| Compound | Symmetry | Case | Theory | Result |
|---|---|---|---|---|
| Co2In3 | P-3m1 | - | WC | net magnetic moment μ 0.15 μB/atom |
| PbB2O3F2 | P31m, no. 157 | - | SCAN+rVV10 | formation energy per atom -2.65 eV atom⁻¹ |
| Nb-Fe-Sn compound Nb2Fe3Sn2 | R3m, no. 160 | - | BEEF-vdW | harmonic mean of the directional hole effective masses 1.140 m0 |
| Ti-Al-Mo compound TiAlMo12 | P2/m, no. 10 | at 6 GPa | EAM (force field) | volume per atom 15.5 A^3/atom |